Simulation summary

| formula | symmetry | case | theory | remark | largest local magnetic moment (spin contribution) [μB] |
|---|---|---|---|---|---|
| orthorhombic vanadium(IV) sulfide | #64 | 2D sheet, 2 monolayers | r²SCAN+D3(BJ) | - | 1.030 |
| monoclinic VCdI<sub>4</sub> | #12 | 2D sheet, 2 monolayers | HSE06+D3 | - | 2.680 |
| orthorhombic ordered AlP<sub>0.75</sub>As<sub>0.25</sub> | #38 | neutral P monovacancy (site 1 of 4), simulation box of 32 atoms | vdW-DF-C09 | - | 0.171 |
| Ba3SiO5 | I4/mcm | Bi substituting for Ba (10-fold site), 1 in 12 | r2SCAN meta-GGA | doubtful: differences from other cells or methods may come from unequal k-meshes, smearings or other settings | 0.141 |